Computed values

r2SCAN+U (on a learned potential's structures, which DFT didn't relax again where its forces were small, with any size correction from that potential's own relaxations) gives MnAlO3 (P-1) a hydrogen interstitial migration energy along the most favorable pathway of 0.8 eV.
r2SCAN (on a learned potential's structures, which DFT didn't relax again where its forces were small, with any size correction from that potential's own relaxations) predicts that CaGd2O4 (Fd-3m) has a hydrogen interstitial migration energy along the most favorable pathway of 0.55 eV.
r2SCAN (on a learned potential's structures, which DFT didn't relax again where its forces were small, with any size correction from that potential's own relaxations) gives Na2WO4 (Fd-3m) (ion: H, by: interstitial, directions: 1) a hydrogen interstitial migration energy along the most favorable pathway of 0.2 eV.
r2SCAN+U (on a learned potential's structures, which DFT didn't relax again where its forces were small, with any size correction from that potential's own relaxations) gives 6H-SrMnO3 a hydrogen interstitial migration energy along the most favorable pathway of 0.53 eV.
r2SCAN (on a learned potential's structures, which DFT didn't relax again where its forces were small, with any size correction from that potential's own relaxations) gives ScVO4 (P2/c) a hydrogen interstitial migration energy along the most favorable pathway of 0.4 eV.
r2SCAN+U (on a learned potential's structures, which DFT didn't relax again where its forces were small, with any size correction from that potential's own relaxations) gives GaVO3 (P-1) (ion: H, by: interstitial, directions: 1) a hydrogen interstitial migration energy along the most favorable pathway of 0.34 eV.
r2SCAN (on a learned potential's structures, which DFT didn't relax again where its forces were small, with any size correction from that potential's own relaxations) gives CrVO4-type TiSiO4 (ion: H, by: interstitial, directions: 1) a hydrogen interstitial migration energy along the most favorable pathway of 0.1 eV.
r2SCAN (on a learned potential's structures, which DFT didn't relax again where its forces were small, with any size correction from that potential's own relaxations) gives Lu2TiO5 (Cmcm) (ion: H, by: interstitial, directions: 1) (remark: here with no correction for the supercell's size) a hydrogen interstitial migration energy along the most favorable pathway of 0.6 eV.
r2SCAN (on a learned potential's structures, which DFT didn't relax again where its forces were small, with any size correction from that potential's own relaxations) gives Ca2GeO4 (Fd-3m) (ion: H, by: interstitial, directions: 1) a hydrogen interstitial migration energy along the most favorable pathway of 0.23 eV.